r2SCAN predicts that the (10-10) surface of Zr2MoB6 in P6/mmm (13.9 Å thick) has a workfunction of 4.1 eV.

HISS predicts that the (110) surface of Ag4Zn5Al in P4/mmm (5.9 Å thick) has a workfunction of 4.4 eV.

mBEEF gives the (110) surface of CaYAuSn in F-43m (7.8 Å thick) a workfunction of 3.5 eV.

r2SCAN predicts that the (110) surface of ScZrZn2 in P4/mmm (6.9 Å thick) has a workfunction of 3.9 eV.

SOGGA predicts that the (10-11) surface of Mo2O3 in R-3c (9.7 Å thick) has a workfunction of 4.0 eV.

HSEsol gives the (110) surface of Pt2AgB in P21/m (12.5 Å thick) a workfunction of 5.1 eV.

PBEsol gives the (101) surface of RhNi2Zn3 in P4/mmm (8.3 Å thick) a workfunction of 4.5 eV.

PBEsol gives a (100)-cut slab of FePt8 (approx. thickness: 8 Å, orientation: {110} (parent cubic basis), substitution: Cu for outermost Pt) a workfunction of 4.8 eV.